## Sc8Rh in P-62m
PBE results
net magnetization: 0.00 μB/atom